hexagonal N2 Sc1 Ta1 in P63/mmc; MACE-MPA-0 (machine-learned potential); formation energy: -1.71 eV per atom
NbVW2Ti4C8 in C2/m; PBEsol; formation energy: -0.63 eV per atom
monoclinic Cr3 Mn2 Rb1 S8 in Cm; PBEsol; formation energy: -0.77 eV per atom
rhombohedral Cu2 Sn1 Sr1 in R-3m; WC (remark: doubtful: it includes the strain energy of another functional's geometry); formation energy: -0.28 eV per atom
monoclinic Mo3 S2 Se8 W2 in Cm; optB88-vdW (remark: doubtful: it includes the strain energy of another functional's geometry); formation energy: -0.65 eV per atom
hexagonal Ca1 Ni4 Sn2 Sr1 in P-6m2; PBEsol; formation energy: -0.35 eV per atom
orthorhombic In1 N4 Sc1 Y2 in Pmm2; PBEsol; formation energy: -1.35 eV per atom
orthorhombic Cd1 Cs1 F5 Rb2 in Immm; r2SCAN; formation energy: -2.80 eV per atom
orthorhombic Ge1 Ru1 Zr1 in Pnma; r2SCAN; formation energy: -0.81 eV per atom
orthorhombic Ag1 Au2 Cu1 In4 Te8 in Amm2; PET-OMAD-S+D3(BJ) (machine-learned potential); formation energy: -0.07 eV per atom
SrMnNiGe2 in I-4m2; r2SCAN; formation energy: -0.49 eV per atom
rhombohedral Mo1 N1 Ta1 in R3m; BEEF-vdW (remark: doubtful: it includes the strain energy of another functional's geometry); formation energy: -0.42 eV per atom